## an isolated pair of neutral Na and Cl atoms, lowest electronic state found, spin-unrestricted
scalar-relativistic ωB97M-V results
remark: unlike r2SCAN's
net number of unpaired spins at a separation of 0.45 Å: 0.00

## zinc-blende GeSi, substitutional gallium on the silicon site, ordered structure, -1 charge state, defect concentration 1×10²⁰ cm⁻³, electron-phonon scattering neglected
PBEsol (partly with r2SCAN force constants) + T-matrix and Boltzmann transport results
remark: the same calculation in r2SCAN missed its lab check on dopants that give free carriers; the real, disordered material conducts heat much less well
phonon thermal conductivity kph at 300 K for a Casimir length of 20 nm: 8.10 W/m-K
phonon thermal conductivity kph at 300 K for a Casimir length of 100 nm: 17.8 W/m-K
phonon thermal conductivity kph at 300 K for a Casimir length of 1000 nm: 35.2 W/m-K

## Mo interstitial in a-Zr2Al2O7, q = +3 e, Fermi level in mid-gap, arithmetic mean over the global-minimum sites of the cells
DD-PBE0 on r2SCAN geometries results
remark: not checked against measurements; a learned potential made the glass
dissolution energy with respect to a free Mo atom: -5.39 eV

## amorphous InGaZnO4 of low density (4.75 g/cm³), Zn atom (bonded to 4 O at 1.92 to 2.12 Å), defect-free, quenched sample 4
r²SCAN results
remark: such values missed their lab check; a learned potential made the glass
⁶⁷Zn quadrupolar coupling constant C_Q: 32.6 MHz
EFG asymmetry parameter η: 0.49

## the aqueous cleavage of the Si-O bond of Si(OSiH3)2(OH)-OSiH3 (a cluster model of SiO2) by acetic acid, 3 further explicit waters, etchant at 1 mol/L, associative path
r2SCAN-D4/SMD//B3LYP-D4 results
remark: this method missed its lab check
Gibbs free energy barrier at 25 °C (largest rise from the reactants or any preceding minimum): 78.2 kJ/mol
log10 of the per-bond transition state theory rate in s⁻¹ at 25 °C in 1 M etchant: -0.9

## CH3C(CH)O(a) → CH3C(C)O(a) + H(a) on the Cu(111) facet
harmonic transition-state theory on r2SCAN+rVV10//rev-vdW-DF2 results
remark: the same calculation in rev-vdW-DF2 missed its lab check on barriers
log10 of the forward rate constant in s⁻¹ at 200 °C: -1.0
log10 of the forward rate constant in s⁻¹ at 300 °C: 1.5
log10 of the forward rate constant in s⁻¹ at 400 °C: 3.3
common logarithm of the rate constant of the back reaction in s⁻¹ per site, at 300 °C and unit coverages: 7.4

## beta-gallium sesquioxide (C2/m), substitutional rhenium on the gallium site, 4i lattice site, nearest-neighbour shell of 6 O atoms, mean separation 2.00 Å
DD-RSH-CAM results
dNN(Re–O) at q = +4: 1.76 Å
rhenium displacement from the lattice site in the +4 charge state: 0.06 Å
dNN(Re–O) at q = +3: 1.83 Å
rhenium displacement from the lattice site in the +3 charge state: 0.04 Å
dNN(Re–O) at q = +2: 1.86 Å
rhenium displacement from the lattice site in the +2 charge state: 0.04 Å

## OSG (SiCOH) with one methyl group per three Si atoms (modeled as Si30C10O55H30), one NH3 molecule, energetically preferred site in one glass model, centered 2.22 Å from the nearest atom of the unperturbed network, closest approach N–Si at 2.01 Å, guest at rest
r2SCAN+rVV10 results
remark: the glass is a bond-switching model
rigid-host harmonic ω_max of the guest: 3550 cm⁻¹
2nd highest guest harmonic frequency in the frozen-host approximation: 3520 cm⁻¹
ω_harm of the guest (3rd highest mode, fixed host): 3420 cm⁻¹
harmonic wavenumber ν̃ of the 4th highest guest mode in a rigid glass matrix: 1630 cm⁻¹
harmonic wavenumber ν̃ of the 5th highest guest mode in a rigid glass matrix: 1620 cm⁻¹
harmonic wavenumber ν̃ of the 6th highest guest mode in a rigid glass matrix: 1320 cm⁻¹

## polar Pca2₁ ZrO2 containing Cr on 12.5% of cation sites together with compensating O-site vacancies on 3.12% of O sites, fully relaxed, one Zr28Cr4O62 special quasirandom structure (SQS), single-domain, x_1 along the long axis and x_3 along P, with P referenced to fluorite
GGA-PBEsol results
remark: not checked against measurements
piezoelectric coefficient d33: -1.7 pm/V
piezoelectric coefficient d31: -0.2 pm/V
piezoelectric coefficient d32: -3.0 pm/V
piezoelectric coefficient d15: -0.8 pm/V
piezoelectric coefficient d24: 10.6 pm/V
effective piezoelectric coefficient d33,f of a clamped film along c: -2.93 pm/V

## ZnO:Mg (4.17 cat%), layered hexagonal structure with the layers fixed flat, fully relaxed, single Zn46Mg2O48 SQS
GGA-PBEsol results
remark: the same calculation in HSE06 missed its lab check
calculated VBM–CBM gap (counting any defect levels): 0.99 eV

## the reaction AlCl2* → AlCl* + Cl* on Ru(0001)
rev-vdW-DF2 results
transition-state Al–Cl bond length for the bond being broken: 2.49 Å
magnitude of the TS imaginary frequency with the slab atoms held fixed: 67 cm⁻¹
q_ads(TS), net Bader charge: 0.47 e
change in forward activation energy on including zero-point energy: -0.01 eV

## the reaction MoO2Br2* + Si* → MoO2Br* + SiBr* on Si-terminated tetragonal MoSi2(112) precovered with 12.1 O per nm², 1.24 nm² cell
RPBE//rev-vdW-DF2 results
remark: this method puts whole depositions too far uphill; the surface itself rearranges; the layer rearranges into a higher form than its reference, and a lower one may exist; it may split as it lands; the layer has a lower arrangement that the search missed; may include a further rebuilding of the surface
ΔE of reaction with adsorbates at infinite separation: 0.73 eV